Computed values

With r2SCAN+rVV10 with HSE06 band edges, we obtain for the Au (110)/BaSiF6 (11-20) interface (remark: this method failed a lab check: a barrier's change between two metals on one substrate) an n-type Schottky barrier of 4.66 eV and a p-type Schottky barrier of 5.66 eV. Calculations on Pm-3m AuZn(110) on P-4m2 InGaP2(100) [zincblende (110)], fit 2 with r2SCAN+rVV10 with HSE06 band edges (remark: this method failed a lab check: a barrier's change between two metals on one substrate) yield an n-type Schottky barrier of 0.977 eV and a p-type Schottky barrier of 0.803 eV. Calculations on Pnma PtSi(100) on Pm-3m BaSnO3(100) with r2SCAN+rVV10 with HSE06 band edges (remark: this method failed a lab check: a barrier's change between two metals on one substrate) yield an n-type Schottky barrier of -0.0153 eV and a p-type Schottky barrier of 2.60 eV. With r2SCAN+rVV10 with HSE06 band edges, we obtain for the Au (110)/AgAlO2 (10-10) interface (remark: this method failed a lab check: a barrier's change between two metals on one substrate) an n-type Schottky barrier of 0.848 eV and a p-type Schottky barrier of 2.03 eV.